Q: What does rigid-ion Morse (force field) give for Ge1 Li8 O8 Sn1 in Amm2?
A: The volume is 10.2 Å3/atom.

Q: What does r²SCAN give for a neutral molybdenum antisite on the vanadium site (Mo_V) in Mo2 V1 in Cmcm (simulation box of 36 atoms)?
A: The electronic density of states near the Fermi level (within about 0.4 eV) is 0.552 states/eV per atom.

Task: estimate the r²SCAN result for a neutral carbon monovacancy (VC) in a sheet of C1 F2 Ti2 (simulation box of 45 atoms).
Answer: electronic density of states near the Fermi level (within about 0.4 eV) 0.399 states/eV per atom

Task: estimate the PBEsol+SOC result for lanthanum substituting for uranium (LaU) in Al2 Au2 U1 in Cmme (1 in every 6 substituted) (remark: not the ground state).
Answer: electronic density of states near the Fermi level (within about 0.4 eV) 1.285 states/eV per atom, cell spin magnetic moment 9.192 Bohr magnetons, maximum local spin moment 1.762 Bohr magnetons and maximum magnitude of the site-projected orbital moment 3.073 Bohr magnetons

Q: What does HSE06 give for Ga2 In3 P3 Sb2 in Cm?
A: The theoretical largest energy gap near the Fermi level is 0.662 eV and the theoretical HOMO-LUMO gap is 0.662 eV.

Task: estimate the r²SCAN result for a neutral iodine antisite on the ytterbium site (IYb) in Bi2 I1 O4 Yb1 in P4/mmm (simulation box of 32 atoms) (remark: doubtful).
Answer: electronic density of states near the Fermi level (within about 0.4 eV) 1.454 states/eV per atom

Q: What does r²SCAN+rVV10 give for a neutral iodine monovacancy (VI) (site 2 of 2) in Cl2 Cu1 Ga1 I2 in P1 (36-atom supercell, referenced to the pure elements) (remark: doubtful: it includes the strain energy of another functional's geometry)?
A: The ΔEf is 2.59 eV.

Task: estimate the HSE06 result for a (110)-oriented surface of Co2 Y1 Zr1 in P4/mmm (d_slab = 4.5 Å).
Answer: net magnetization 0.24 Bohr magnetons per atom

Q: What does r²SCAN give for Sn substituting for As (next to 2 Bi and 4 Sb) in BiSbAs2 in Pm (1 in 16)?
A: The electronic density of states near the Fermi level (within about 0.4 eV) is 0.159 states/eV per atom.

Task: estimate the PBEsol result for Pd2 Pt2 Sc2 Zn3 in Cm.
Answer: optical reflectivity at a wavelength of 589 nm 55.37 %, RI at 589 nm 2.600, extinction coefficient at 589 nm 3.216, RI at 193 nm 1.493 and extinction coefficient at 193 nm 2.199

Task: estimate the r²SCAN result for zinc substituting for copper (ZnCu) (next to 8 Cu and 4 Ta) in Cu3 Ta2 in I4/mmm (1 in every 15 substituted).
Answer: electronic density of states near the Fermi level (within about 0.4 eV) 0.739 states/eV per atom

Task: estimate the vdW-DF2 result for titanium substituting for calcium (TiCa) in Au4 Ca1 Mg1 Y2 in R3̄m (1 in every 4 substituted).
Answer: electronic density of states near the Fermi level (within about 0.4 eV) 0.627 states/eV per atom

Task: estimate the HSE06 result for Ru6 Ta5 W1 in Immm.
Answer: volume 15.5 Å3/atom

Task: estimate the r²SCAN result for a (112̄0)-oriented surface of Ba6 Pd2 Zn1 in P3̄1m (d_slab = 11.8 Å).
Answer: nearest-neighbor distance averaged over all atoms 3.135 angstrom, film thickness t from the outermost nuclear positions 10.40 angstrom and separation of the closest pair of atoms 3.033 angstrom

Q: What does HSE12s give for the (010) surface of MgVO3 in Cmcm (5.1 Å film)?
A: The E_vac − E_VBM is 7.56 eV.

Task: estimate the SCAN+rVV10 result for a (001)-oriented surface of C2 U1 W1 in Pnma (d_slab = 16.5 Å).
Answer: work function φ 4.92 eV

Task: estimate the r²SCAN+SOC result for a (010)-oriented surface of La5 Sb6 Y1 in C2/m (d_slab = 20.4 Å).
Answer: electronic density of states near the Fermi level (within about 0.2 eV) 0.170 states/eV per atom

Task: estimate the HSE06+D3(BJ) result for a two-dimensional (2D) nanosheet of Pd1 Pt2 Se6 in P3̄1m (N = 2 layers).
Answer: E_vac − E_VBM 5.34 eV

Q: What does r²SCAN+rVV10 give for Mn substituting for Cu (5-fold site) in Sr2AgCu3P4 in C222 (1 in 9)?
A: The electronic density of states near the Fermi level (within about 0.4 eV) is 0.312 states/eV per atom.

Task: estimate the r²SCAN+D3(BJ) result for Cl2 Lu2 Si1 in C2/m.
Answer: theoretical bandgap energy 0.00 eV

Task: estimate the PBEsol result for Ca1 Mg1 P4 Si2 in I4̄.
Answer: lattice constant a 6.311 angstrom, lattice parameter c 8.246 angstrom, mass density 2.472 g cm⁻³, nearest-neighbor distance averaged over all atoms 2.348 angstrom and separation of the closest pair of atoms 2.216 angstrom

Q: What does PBEsol give for iodine substituting for chlorine (ICl) in a sheet of Cl1 O1 Sc1 (1 in every 8 substituted)?
A: The energy of substitution is 1.02 eV.

Task: estimate the LDA result for a (110)-oriented surface of In2 Sb1 Se1 in P4/mmm (d_slab = 14.8 Å) (remark: doubtful: it includes the strain energy of another functional's geometry).
Answer: surface energy γ 0.35 J/m2

Q: What does HSE06 give for Co6 Fe1 Ni1 Pd2 in Amm2 (remark: doubtful: it includes the strain energy of another functional's geometry)?
A: The heat of formation is -0.04 eV atom⁻¹.

Q: What does rVV10 give for antimony substituting for molybdenum (SbMo) in Mo1 S3 Se1 W1 in P1̄ (1 in every 4 substituted) (remark: doubtful: it relaxed to a cell whose proportions differ from the given one's by over 8%)?
A: The cell spin magnetic moment is 0.125 Bohr magnetons and the maximum local spin moment is 0.058 Bohr magnetons.

Task: estimate the rev-vdW-DF2 result for a neutral titanium monovacancy (VTi) in Ir1 Si1 Ti1 in P31m (27-atom supercell, referenced to the pure elements) (remark: doubtful: it includes the strain energy of another functional's geometry).
Answer: ΔEf 2.87 eV

Task: estimate the LDA result for a neutral iodine antisite on the bromine site (IBr) in Br1 H2 I1 Sr2 in P4mm (24-atom supercell, referenced to the pure elements) (remark: doubtful: it includes the strain energy of another functional's geometry).
Answer: ΔEf 0.46 eV

Task: estimate the r²SCAN result for a (100)-oriented surface of Hg5 Mn2 in P4/mbm (d_slab = 4.9 Å) (remark: doubtful).
Answer: spin polarization around the Fermi energy -35.94 %

Q: What does HISS give for TiHf2NbO8 in Cmm2?
A: The maximum local spin moment is 0.764 Bohr magnetons.

Q: What does HSE06 give for S2 Te1 Zn3 in P6₃mc?
A: The theoretical lowest direct bandgap is 1.189 eV.

Q: What does PBEsol+D4 give for a (100)-oriented surface of Bi1 Te1 U1 in P4/nmm (d_slab = 6.5 Å)?
A: The theoretical bandgap energy is 0.00 eV.

Q: What does MACE-MPA-0+D3(BJ) (machine-learned potential) give for Hg1 Mg3 O2 S2 in C2?
A: The shear modulus (VRH average) is 22.16 GPa, the Hill Young's modulus EH is 60.76 GPa, the ω_max(Γ) of the simulation cell is 506.4 1/cm, the Hg₂OS–Mg₂OS mixing energy (I4̄2d endmembers as reference) is -26.65 meV atom⁻¹, the polycrystalline Poisson's ratio ν (Hill average) is 0.371 and the polycrystalline longitudinal sound velocity is 4.968 km/s.